When C12H11BrN2O2 [P-1, #2] is calculated with r2SCAN+rVV10, the Vzz at the Br nucleus is 75.3 ×10²¹ V/m², the Br quadrupolar asymmetry parameter ηQ is 0.12, the magnitude of the Br quadrupole coupling constant is 562 MHz and the highest nuclear quadrupole resonance frequency of bromine is 282 MHz. We ran r2SCAN meta-GGA on the Ti-V compound TiV2 [I4/mmm, #139] and found that its Vzz at the Ti nucleus is -1.32 ×10²¹ V/m², its Ti quadrupolar asymmetry parameter ηQ is 0.71, its magnitude of the Ti quadrupole coupling constant is 7.86 MHz, its highest nuclear quadrupole resonance frequency of titanium is 1.60 MHz, its Vzz at the V nucleus is 0.55 ×10²¹ V/m² and its V quadrupolar asymmetry parameter ηQ is 0.21. We ran r2SCAN meta-GGA on the Zr-Pd-In compound Zr5PdIn4 [P4/mmm, #123] and found that its Vzz at the Pd nucleus is -1.09 ×10²¹ V/m², its Pd quadrupolar asymmetry parameter ηQ is 0.00, its magnitude of the Pd quadrupole coupling constant is 17.3 MHz and its highest nuclear quadrupole resonance frequency of palladium is 5.20 MHz. When Na4Ni3Sb2O10 [C2/m, #12] is calculated with r2SCAN+U, the Vzz at the Sb nucleus is -10.4 ×10²¹ V/m², the Sb quadrupolar asymmetry parameter ηQ is 0.21, the magnitude of the Sb quadrupole coupling constant is 136 MHz and the highest nuclear quadrupole resonance frequency of antimony is 40.5 MHz. When CaMnOSe [Pca2_1, #29] is calculated with r2SCAN meta-GGA, the Vzz at the Ca nucleus is -2.19 ×10²¹ V/m², the Ca quadrupolar asymmetry parameter ηQ is 0.54, the magnitude of the Ca quadrupole coupling constant is 2.16 MHz, the highest nuclear quadrupole resonance frequency of calcium is 0.448 MHz, the Vzz at the Mn nucleus is 7.42 ×10²¹ V/m² and the Mn quadrupolar asymmetry parameter ηQ is 0.28. When KBaI3 [Cmcm] is calculated with r2SCAN+rVV10, the Vzz at the K nucleus is -0.75 ×10²¹ V/m², the K quadrupolar asymmetry parameter ηQ is 0.74, the magnitude of the K quadrupole coupling constant is 1.09 MHz, the highest nuclear quadrupole resonance frequency of potassium is 0.594 MHz, the Vzz at the Ba nucleus is -1.56 ×10²¹ V/m² and the Ba quadrupolar asymmetry parameter ηQ is 0.77. We ran r2SCAN+rVV10 on FrEuZnTe3 (francium europium zinc telluride) [Cmcm, #63] and found that its Vzz at the Fr nucleus is 10.0 ×10²¹ V/m², its Fr quadrupolar asymmetry parameter ηQ is 0.52, its Vzz at the Eu nucleus is -0.55 ×10²¹ V/m², its Eu quadrupolar asymmetry parameter ηQ is 0.18, its magnitude of the Eu quadrupole coupling constant is 12.0 MHz and its highest nuclear quadrupole resonance frequency of europium is 3.57 MHz. We ran r2SCAN meta-GGA on MgCrPd14 [P4/mmm] and found that its Vzz at the Mg nucleus is -0.08 ×10²¹ V/m², its Mg quadrupolar asymmetry parameter ηQ is 0.00, its magnitude of the Mg quadrupole coupling constant is 0.382 MHz, its highest nuclear quadrupole resonance frequency of magnesium is 0.115 MHz, its Vzz at the Cr nucleus is 0.90 ×10²¹ V/m² and its Cr quadrupolar asymmetry parameter ηQ is 0.00. When Th2SbN2 [I4/mmm, #139] is calculated with r2SCAN meta-GGA, the Vzz at the Th nucleus is 24.3 ×10²¹ V/m², the Th quadrupolar asymmetry parameter ηQ is 0.00, the magnitude of the Th quadrupole coupling constant is 1828 MHz, the highest nuclear quadrupole resonance frequency of thorium is 548 MHz, the Vzz at the Sb nucleus is -36.3 ×10²¹ V/m² and the Sb quadrupolar asymmetry parameter ηQ is 0.00. When Li2Fe(SO4)2 [P21/c] is calculated with r2SCAN+U, the Vzz at the S nucleus is 0.96 ×10²¹ V/m², the S quadrupolar asymmetry parameter ηQ is 0.98, the magnitude of the S quadrupole coupling constant is 1.60 MHz and the highest nuclear quadrupole resonance frequency of sulfur is 0.923 MHz. When Y2Ru3PtSi4 (yttrium ruthenium platinum silicide) [P-4m2, #115] is calculated with r2SCAN meta-GGA, the Vzz at the Y nucleus is -6.10 ×10²¹ V/m² and the Y quadrupolar asymmetry parameter ηQ is 0.06. When Eu4Bi2O [I4/mmm] is calculated with r2SCAN+rVV10, the Vzz at the Bi nucleus is -8.71 ×10²¹ V/m², the Bi quadrupolar asymmetry parameter ηQ is 0.00, the magnitude of the Bi quadrupole coupling constant is 88.8 MHz, the highest nuclear quadrupole resonance frequency of bismuth is 14.8 MHz, the Vzz at the O nucleus is 3.68 ×10²¹ V/m² and the O quadrupolar asymmetry parameter ηQ is 0.00. We ran r2SCAN meta-GGA on tetragonal Y2Ge2O7 and found that its Vzz at the Y nucleus is 6.75 ×10²¹ V/m², its Y quadrupolar asymmetry parameter ηQ is 0.91, its Vzz at the Ge nucleus is -8.22 ×10²¹ V/m², its Ge quadrupolar asymmetry parameter ηQ is 0.53, its magnitude of the Ge quadrupole coupling constant is 38.9 MHz and its highest nuclear quadrupole resonance frequency of germanium is 6.34 MHz. When the Mg-In-Bi compound Mg8InBi6 [R-3, #148] is calculated with r2SCAN+rVV10, the Vzz at the In nucleus is 0.45 ×10²¹ V/m², the In quadrupolar asymmetry parameter ηQ is 0.00, the magnitude of the In quadrupole coupling constant is 8.45 MHz, the highest nuclear quadrupole resonance frequency of indium is 1.41 MHz, the Vzz at the Bi nucleus is 14.2 ×10²¹ V/m² and the Bi quadrupolar asymmetry parameter ηQ is 0.80. We ran r2SCAN+rVV10 on C14H13N3O3S [P2_1, #4] and found that its Vzz at the S nucleus is 1.90 ×10²¹ V/m², its S quadrupolar asymmetry parameter ηQ is 0.66, its magnitude of the S quadrupole coupling constant is 3.18 MHz and its highest nuclear quadrupole resonance frequency of sulfur is 1.70 MHz. We ran r2SCAN meta-GGA on the Mo-Cu compound MoCu4 [I4/mmm, #139] and found that its Vzz at the Mo nucleus is -2.01 ×10²¹ V/m², its Mo quadrupolar asymmetry parameter ηQ is 0.00, its magnitude of the Mo quadrupole coupling constant is 1.07 MHz and its highest nuclear quadrupole resonance frequency of molybdenum is 0.321 MHz.